DFT results

Crystal; Theory; Remark; log10 of the upper-bound first-order rate constant (s⁻¹) in the high-pressure limit at 200 °C; log10 of the upper-bound first-order rate constant (s⁻¹) in the high-pressure limit at 300 °C; log10 of the upper-bound first-order rate constant (s⁻¹) in the high-pressure limit at 400 °C
gas-phase reaction Hf(OH) → Hf + OH; a collision-limit estimate on CCSD(T)//PBE0-D3(BJ); "not checked against measurements; spin-orbit coupling is treated only roughly"; -44.2; -33.8; -26.5